With PBEsol, we obtain for a neutral niobium-on-rhodium antisite in NbRhSi in Pnma (24-atom simulation cell, with respect to the elemental phases) a formation energy of 2.1 eV.